With rev-vdW-DF2//r2SCAN+rVV10, we obtain for the reaction Al* + F* + CH3COOH(g) → Al(CH3COO)* + HF(g) at a top Al atom (originally bonded to 3 F and 3 O) on (0001) surface of fluorinated α-Al2O3, 10.2 F atoms/nm² (on a reconstructed surface, cell area 1.37 nm²) (remark: not checked against measurements; the surface has many rebuilt forms, and lower ones may exist) a ligand-uptake reaction energy of -1.22 eV. Calculations on the transition state of the gas-phase ligand exchange Pt(MeCp)(CH3)3 + Al(C2H5)3 → Pt(C2H5)(MeCp)(CH3)2 + Al(C2H5)2(CH3) (singlet path, step 1 of 2) with ωB97X-D3(BJ) yield a Pt-C internuclear distance for the bond broken in going from reactants to products of 2.10 angstrom, a Pt-C Mayer bond order (bond broken by the reaction) of 0.77, an Al-C internuclear distance for the bond broken in going from reactants to products of 1.98 angstrom, an Al-C Mayer bond order (bond broken by the reaction) of 0.88, a distance between the Pt and C atoms that become bonded in the reaction of 2.90 angstrom and a Mayer bond order of the Pt–C bond formed in the reaction of 0.19. Calculations on an O atom (bonded to 3 In; 2.74 Å from the defect) at an O vacancy holding one H (charge +1; as H on metal; the missing O was bonded to 4 In; nearest metals In at 1.9 Å, In at 2.3 Å, In at 2.6 Å, In at 2.8 Å and In at 3.3 Å) in amorphous In-Ga oxide (In:Ga = 3:1) with r²SCAN (remark: such values missed their lab check; a learned potential made the glass) yield a C_Q(¹⁷O) of 4.95 MHz and an asymmetry ηQ of the quadrupole coupling tensor of 0.12. With optB88-vdW//rev-vdW-DF2, we obtain for atomic I adsorbed on Si-terminated NbSi2(10-12) precovered with 7.8 CH3 per nm² (1.53 nm² cell) (remark: the same calculation in rev-vdW-DF2 missed its lab check on clean surfaces; the surface itself rearranges; may include a further rebuilding of the surface) an adsorption energy, with more negative values meaning stronger binding of -2.71 eV and a weakening of adsorption relative to the clean surface (positive if weaker) of 0.06 eV. With r2SCAN + spin-orbit coupling + Boltzmann transport with a constant mean free path, we obtain for LuPdGe (space group Imm2) (r2SCAN-relaxed structure, a < c < b) (remark: the same calculation in r2SCAN missed its lab check; so anisotropic that a polycrystal's value can lie far from the mean) a low-field ordinary Hall constant at 295 K for a field applied along the a direction (positive if hole-like) of 2.21 ×10⁻¹⁰ m³/C, an ordinary RH at 295 K (H ∥ b, low-field limit, negative if electron-like) of 6.28 ×10⁻¹⁰ m³/C, a low-field ordinary RH (295 K, H ∥ c) of 4.63 ×10⁻¹⁰ m³/C and a direction-averaged ordinary low-field Hall coefficient RH at 295 K (negative for electrons) of 4.38 ×10⁻¹⁰ m³/C. Calculations on the band of the wag of H bonded to Ru and Si (mixed with the symmetric Ru-Si stretch of SiH bonded to three Ru; the lower in wavenumber of 2 such; one mode per cell) at the reacting site before the step Cl* + SiH3* → SiH3Cl (earlier: SiH3Cl dissociates at its bond to Cl) on clean Ru(0001) surface (1.0 nm² supercell) with PBEsol (remark: not checked against measurements) yield an absolute IR intensity A per cell (E-field perpendicular to the surface) of 0.1 km/mol. With DD-PBE0, we obtain for an interstitial O2 molecule in a-GaZnO with Ga:Zn = 2:1 (at a void-edge site hosting molecular O2 (S = 1) at q = 0, neither O coordinated to a metal) (remark: a learned potential made the glass; not checked against measurements, and a related check on crystals missed; one site in one model) a (2-/0) CTL below the CBM of 1.21 eV, a (-/0) CTL below the CBM of 0.86 eV and a (2-/-) CTL below the CBM of 1.56 eV. Calculations on an F atom (bonded to Ga of the surface) of reacted hexafluorobutadiene (split into F (on Ga) and C4F5 (on Ga and O)) on bare β-Ga2O3(010) (coverage 0.73 per nm²) with HSE06 ΔSCF on r2SCAN+rVV10 geometries (remark: its lab check passed, but had no case like this; the surface is metastable, as it has a lower form; other products may be lower) yield a F 1s BE (vs. E_vac of the adsorbate-free surface, one-point calibration to experiment) of 689.80 eV. Calculations on the reaction O-Si(OEt)3* + H2O → O-Si(OH)(OEt)2* + EtOH (co-reactant's ligand exchange; following O-H* + Si(OEt)4 → O-Si(OEt)3* + EtOH; the grafted Si is bonded to two O of the surface) on monoclinic HfO2(-111) with hydroxyl coverages of 2.3 OH/nm² (terminal) and 2.3 OH/nm² (bridging) (surface cell area 1.31 nm²) with HSE06-D3(BJ)//r2SCAN+rVV10 (remark: not checked against measurements) yield an adsorption energy of the reactant before it reacts (negative values mean binding) of -1.29 eV and a reaction energy at the most stable site found, from separated reactants to separated products of 0.11 eV. Calculations on a Cl atom (bonded to Al; accepting an H bond from O) of intact adsorbed AlMe2Cl on hydroxylated anatase TiO2(001) surface (4.7 terminal OH/nm²) (at a coverage of 0.78/nm²) with PBEsol ΔSCF on r2SCAN+rVV10 geometries (remark: not checked against measurements; the real surface's full reconstruction is left out; at best metastable, as a reacted form is lower) yield a ΔBE Cl 2p3/2 vs. gaseous AlMe2Cl reference (Cl bonded to Al) of -1.59 eV. With LAK on r2SCAN geometries, we obtain for the nearest metal to an H on metal at interstitial H (charge -1) in non-crystalline In–Ga–Zn oxide with [In]:[Ga]:[Zn] = 1:2:1 (remark: such values missed their lab check; a learned potential made the glass; most sites include a lasting rearrangement of the glass; most sites probably have a lower form) a mean absolute ⁷¹Ga quadrupolar coupling constant C_Q over 15 sites where that atom is Ga of 22.0 MHz, a lower end of the range of unsigned ⁷¹Ga quadrupole couplings C_Q at 15 such gallium sites of 3.8 MHz, a greatest absolute value of e²qQ/h (C_Q) for ⁷¹Ga among 15 such sites occupied by gallium of 34.4 MHz, a 1σ spread of the ⁷¹Ga NQCC (C_Q, absolute value) across 15 Ga-occupied sites of 8.7 MHz, a mean absolute value of the quadrupole coupling C_Q of ⁷¹Ga at the 7 sites bonded to 3 O atoms and 1 H atoms of 21.3 MHz and a mean absolute value of the quadrupole coupling C_Q of ⁷¹Ga at the 8 sites bonded to 4 O atoms and 1 H atoms of 22.6 MHz. Calculations on the aqueous oxidation of the Ge-Ge bond of Ge(GeH3)(OH)F-GeH3 (a cluster model of germanium) by peracetic acid (3 further explicit waters, etchant at 1 mol/L, multistep oxidation) with ωB97M-V/SMD//B3LYP-D4 (remark: this method missed its lab check) yield a complexation free energy at 25 °C (reactant complex minus separated reactants) of 18.4 kJ mol⁻¹, a G_rel of the 1st TS (Ge–O formation with 3-fold H transfer, 25 °C, separated reactants as reference) of 55.4 kJ mol⁻¹, a Gibbs free energy of the intermediate (adduct) relative to the separated reactants at 25 °C of 43.6 kJ mol⁻¹ and a Gibbs free energy of the product complex relative to the separated reactants at 25 °C of -365.2 kJ mol⁻¹.